beta-gallium oxide (space group C2/m, No. 12), Be_Ga–Ge_Ga pair, charge +1, spin 1/2, on the Ga site with 4 O at a mean 1.84 Å and the Ga site with 4 O at a mean 1.84 Å, about C1 symmetry, nucleus: Ga with 4 O at 1.84 to 1.87 Å, 3.35 Å from the atom with the most spin by DD-PBE0 on HSE06 geometries → nuclear quadrupole coupling constant (NQCC) of gallium-69 22.1 MHz, net unpaired spin inside the atomic Voronoi polyhedron 0.000 electrons
β-ZrF4(-111), ligand transfer F* + CCl4 → Cl* + CFCl3, which hands Cl to a top Zr atom (originally bonded to 6 F), 1.80 nm² cell by rev-vdW-DF2//r2SCAN+rVV10 (remark: not checked against measurements) → adsorption energy E_ads prior to reaction, with negative values for exothermic adsorption -0.42 eV, reaction energy at infinite separation of both reactants and products 0.12 eV, reaction energy with products still adsorbed, relative to the separated reactants -0.25 eV, E_des(product) 0.37 eV
reaction Ru(CH3C(O)CHC(CH2)O)(acac)2* → Ru(acac)2* + CH3C(O)CHC(CH2)O* on Al/Ru-terminated RuAl(110), acac: acetylacetonate by optB88-vdW//rev-vdW-DF2 (remark: this method puts whole depositions too far uphill) → ΔE of reaction with adsorbates at infinite separation -0.55 eV
wurtzite zinc oxide (space group P63mc, No. 186), Ni_i defect, charge +2, 2 unpaired electrons, no free-carrier scattering, 1e20 defects/cm³, averaged over directions by PBEsol (partly with r2SCAN force constants) + T-matrix and Boltzmann transport (remark: the same calculation in r2SCAN missed its lab check on dopants that give free carriers; the defect's scattering is probably a little low; leaves out scattering by the defect's spin or reorientation) → κ_lat at 300 K with defect-induced IFC changes alone (defect mass set to zero) 29.1 W/m·K
reaction TiCp2* → Ti(cyclo[CCHCHCHCH])(Cp)* + H* on Si/Ti-terminated Ti5Si3(0001) by RPBE//rev-vdW-DF2 (remark: the program warned about an electronic state) → activation barrier relative to the adsorbed reactant 0.55 eV
additional Ni atom in F-doped silica glass (SiOF) with 7% F, mean over cells' lowest sites by r2SCAN+rVV10 on r2SCAN geometries (remark: not checked against measurements; the glass is a bond-switching model) → trap level Et − Ev (+/2+) 1.50 eV, trap level Et − Ev (0/+) 4.16 eV, trap level Et − Ev (−/0) 4.60 eV
supported Zn cluster (3 atoms) on clean TiO2(110) in the rutile structure, lowest heaped or upright form by r2SCAN+rVV10 (remark: depends on the slab's thickness) → closest Zn···Zn contact within the cluster 2.48 angstrom, shortest adsorbate–O(surface) distance 2.03 angstrom, cluster net charge from Bader analysis 1.43 e, net Hirshfeld spin moment of the cluster 0.0 Bohr magnetons, energy to detach the cluster from the support with its shape held frozen (positive if bound) 1.69 eV
amorphous In-Ga-O with In:Ga = 1:1, O atom (bonded to 3 Ga; 2.75 Å from the defect) at an O vacancy holding two H (charge 0; as two H on metals; the missing O was bonded to 3 Ga; nearest metals Ga at 1.6 Å, Ga at 2.1 Å, Ga at 2.4 Å, In at 3.3 Å and Ga at 3.4 Å) by HSE06 on r2SCAN geometries (remark: such values missed their lab check; a learned potential made the glass; includes a lasting rearrangement of the glass) → ¹⁷O quadrupolar coupling constant C_Q 6.25 MHz